Computed values

With DD-RSH-CAM, we obtain for the Pd interstitial in 1T-HfS2 (No. 164) a shortest Pd–S bond length, q = +2 of 2.54 angstrom, a shortest Pd–S bond length, q = +1 of 2.52 angstrom and a shortest Pd–S bond length, q = 0 of 2.36 angstrom.